With r²SCAN ΔSCF on r²SCAN+rVV10 geometries, we obtain for a surface Hf atom (bonded to 3 O, 4 F and H; 2.2 Å below the adsorbate-free surface's top heavy atom) beside intact adsorbed SiH3(NiPr2) on HfO₂(1̄11) (monoclinic, fluorinated, F coverage 18.3 nm⁻²) (surface concentration Γ = 0.76 nm⁻²) (remark: its lab check passed, but had no case like this; the surface is metastable, as it has a lower form; a bond of the surface opens; less sure, as electrons probably drifted into a level that the hole pulls down; less sure for a transition metal in a compound) a Hf 4f7/2 core-level shift with respect to the substrate line of 0.53 eV and a Hf 4f7/2 core-level shift from the substrate line (final-state part only) of -0.10 eV.